DFT results

compound & symmetry & system & expt. & theory & result \\
\hline
MnCoPdNi & Pmm2, No. 25 & (110) face, 6.3 Å slab & - & PBEsol & net magnetic moment μ 1.6 Bohr magnetons per atom \\
Ga$_2$PAs & Pmn2$_1$, No. 31 & - & GaP0.5As0.5 (alloy, F-43m): band gap 2.05 eV & HSE06@PBE & calculated E$_{gap}$ 1.7 eV \\
TiGeSi & Imm2 & - & - & WC & DOS within ~0.4 eV of E$_F$ 0.559 states/eV per atom \\
NbWMo2S8 & P1 & - & - & r2SCAN+D3(BJ) & DOS within ~0.4 eV of E$_F$ 0.225 states/eV per atom \\